W<sub>3</sub>SeS<sub>5</sub>, sheet | PBE (remark: doubtful) | electron affinity 3.4 eV
HfZrO4 (I41/a) | PET-MAD-S 1.6 (machine-learned potential) | V/N 11 Å³ per atom
chromium(II) fluoride (P2<sub>1</sub>/c), Mn-for-Cr substitution, (100)-oriented, in-plane biaxial strain of -1.2%, 1 of 12 sites doped | PBEsol | net μ<sub>spin</sub> per cell 49 μB | largest local spin magnetic moment μ<sub>spin</sub> 4.070 μB
Ti<sub>3</sub>Rh<sub>5</sub> (Pbam), Hf-for-Ti substitution (12-fold site), with 16.7% hafnium | PBE | density of states within about 0.4 eV of the Fermi energy 0.533 states/eV per atom
HfZrCN (P4/mmm), Bi-for-Hf substitution, 1 out of 8 | PBE | a-axis lattice constant 3.297 Å | c-axis length 4.659 Å | average nearest-neighbor distance at the 6-coordinate dopant site 2.449 Å | change in average atomic volume 2.560 %
In<sub>2</sub>CS (R3m) | PBEsol | a-axis lattice constant 3.788 Å | c-axis length 19.78 Å
Al<sub>2</sub>PAs (Cm), Sn-for-As substitution (site 3 of 3), with 8.33% tin | r2SCAN (remark: doubtful) | net μ<sub>spin</sub> per cell 1 μB
SnCuO2 (P4mm), sheet, 4 layers | r²SCAN+D3(BJ) (remark: doubtful) | vacuum work function 5.1 eV
MgLu<sub>2</sub>S<sub>4</sub> (I4<sub>1</sub>/amd), Au-for-Mg substitution, 1 out of 4 | PBE+D3(BJ) (remark: doubtful) | net μ<sub>spin</sub> per cell 0.254 μB | largest local spin magnetic moment μ<sub>spin</sub> 0.061 μB
zircon-type scandium phosphate(110) (I4<sub>1</sub>/amd), 9.4 Å thick | PW91 | IP 7.9 eV
Ti<sub>8</sub>Al<sub>2</sub>C<sub>3</sub>N<sub>3</sub> (P3m1) | PBE | E<sub>f</sub> -1.2 eV atom⁻¹
Pt<sub>2</sub>GeSi (Pmn2<sub>1</sub>) | PBEsol | density of states within about 0.4 eV of the Fermi energy 0.251 states/eV per atom
HfZr<sub>2</sub>TiN<sub>4</sub> (Pmm2), neutral missing N atom (site 1 of 4), 32 atoms per supercell, pure elements as reference | MACE-MPA-0 (machine-learned potential) | defect formation enthalpy ΔH<sub>f</sub> 3.0 eV
LiSc2Pt (Fm-3m), (110) surface, 4.6 Å film | LDA | density of states within about 0.2 eV of the Fermi energy 1.376 states/eV per atom
potassium lutetium tetrafluoride(11-20) (R-3m), 3.9 Å thick | PBEsol | nearest-neighbor distance averaged over all atoms 2.182 Å | geometric slab thickness excluding atomic radii 2.557 Å | closest atom–atom distance 2.087 Å
α-ferrous sulfate | PBEsol | theoretical energy gap 0.0 eV